{"compound": "rhombohedral Mn2S3", "space_group": "R-3c", "system": "-1% biaxial strain in the (0001) plane", "method": "hybrid DFT (HSE06)", "largest atomic spin magnetic moment [μB]": 3.444}
{"compound": "tetragonal InAl4P2As3", "space_group": "I-4m2", "method": "optB86b-vdW", "orientationally averaged effective hole mass (harmonic average) [m0]": 0.261}
{"compound": "trigonal ZrSe2O6", "space_group": "P-3m1", "system": "+1.5% biaxial strain in the (0001) plane", "method": "DSH", "calculated direct band gap [eV]": 6.792}
{"compound": "rhombohedral Zr3FeSe6", "space_group": "R-3", "method": "DFT (r2SCAN)", "V/N [Å^3/atom]": 22.6}